compound; space group; case; functional; remark; result
a-HfO2 with a surface OH coverage of 6.7 per nm²; -; reaction OH* + iPrOH → OiPr* + H2O (iPrOH = isopropanol), 1.19 nm² cell; optB88-vdW//r²SCAN+rVV10; "r2SCAN+rVV10 missed its lab check on barriers; one patch of a glass that a learned potential made"; "transition-state energy relative to the adsorbed state 0.57 eV; ETS relative to the separated reactants -0.68 eV"
surface reaction SiH2Cl_ads → SiHCl_ads + H_ads on single-crystal W(110); -; -; r²SCAN+rVV10//rev-vdW-DF2; not checked against measurements; ΔEr (each adsorbed species calculated separately) -0.49 eV
β-Si3N4(0001) surface bearing 6.0 OH and 6.0 NH per square nanometer; -; ordered monolayer of the silanetriol C18H40O3Si (O-H* + R-Si(OH)3 → O-Si(OH)2R* + H2O, R = octadecyl), 2 molecules per nm², 1 per cell; r²SCAN+rVV10 on rev-vdW-DF2 geometries; "not checked against measurements; the silanes aren't cross-linked"; monolayer formation energy per molecule from the uncoated substrate and the vapor (negative values favorable) -2.08 eV
pristine NiSi(010) in the Pnma setting with b as the smallest lattice parameter; -; O atom (bonded to C) of intact adsorbed CO2, coverage 0.89 per nm²; r²SCAN on r²SCAN+rVV10 geometries; "the thin slab distorts; the surface is metastable, as it has a lower form"; "ground-state partial charge on O from Bader analysis -1.15 e; net Bader charge of the core-ionized oxygen atom, core-hole charge included -0.72 e; Bader electrons gained by the adsorbate upon core-hole creation (overestimates the charge transfer) 0.68"
dissociative electron attachment to gas-phase FeF(CO)3 yielding Fe(CO)3⁻ + F; -; -; PBE0-D3(BJ)//ωB97X-D3(BJ); "not checked against measurements; a ground state's spin is unsure"; thermochemical threshold Eth(0 K) 2.76 eV
amorphous InGaZnO4 of low density (5.53 g/cm³); -; O atom (neighbours Ga at 1.84 Å (which has 4 O), Zn at 1.96 Å (4 O), In at 2.15 Å (5 O)), defect-free, quenched sample 4, 1 eV broadening, energy scale calibrated to ZnO's measured peak; r²SCAN with half a core hole; "not checked against measurements; a learned potential made the glass"; "O K-edge absorption intensity at the top of peak 1 of 4 (as a cross section) 1.03 Mb; O K-edge XAS peak cross-section (peak 2 of 4) 0.97 Mb; O K-edge NEXAFS cross section at the 3rd of 4 maxima 0.70 Mb; photoabsorption cross-section σ at O K-edge peak 4 of 4 0.55 Mb"
wurtzite-type AlN with beryllium substituted on 12.5% and germanium on 12.5% of the cation sites; -; stress-free, one quasi-random Al36Be6Ge6N48 cell; DFT-PBEsol; the same calculation in r2SCAN+rVV10 missed its lab check; kt² 5.4 %
quartz (silica); P3221; complex of Si-site Ge and a native O interstitial, charge -1, spin 1/2, about C1 symmetry, nucleus: O with 1 Si at 1.60 Å and 1 Ge at 1.76 Å, 2.65 Å from the atom with the most spin; hybrid DFT (HSE06); -; "¹⁷O A-tensor eigenvalue of smallest magnitude 5.57 MHz; ¹⁷O principal hyperfine coupling constant (middle by magnitude) 5.92 MHz; ¹⁷O A-tensor eigenvalue of largest magnitude 6.72 MHz; core-polarisation term of the isotropic ¹⁷O HFCC -0.38 MHz"
polar o-phase (Pca21) ZrO2 (101) film with 6 layers of metal ions and vacuum on both sides; -; polar axis c, with 1 × (OH⁻ added on the positive face and H⁺ added on the negative face) per 37 Å² cell; r²SCAN+rVV10; "the same calculation in HSE06 missed its lab check; sensitive to the arrangement of H; the k-mesh can miss a band edge"; "ionization energy (IE) from the bulk VBM at the face with positive polarization charge 6.26 eV; ionization energy (IE) from the bulk VBM at the face with negative polarization charge 6.27 eV"
dissociative electron attachment to gas-phase CF3CF=CHF giving F⁻ + CHFCFCF2; -; parent molecule: (Z)-1,2,3,3,3-pentafluoropropene; PBE0-D3(BJ)//ωB97X-D3(BJ); not checked against measurements; thermochemical threshold Eth(0 K) 1.58 eV
SrPd5; P6/mmm; -; LAK; not checked against measurements; "spin-summed Fermi surface area 28.6 Å⁻²; mean Fermi velocity vF 4.60 ×10⁵ m/s; Fermi-level DOS per atom 0.880 states/(eV atom)"
sphalerite-type ZnS(110) with a 2:1 mix of molecular and dissociated (SH + H) H2S, totaling one molecule per surface Zn; -; band of the S-H stretch of SH bonded to three Zn (2 modes per cell), 1.2 nm² cell; DFT-PBEsol; not checked against measurements; IR band intensity per simulation cell (electric field along the surface normal) 7.6 km/mol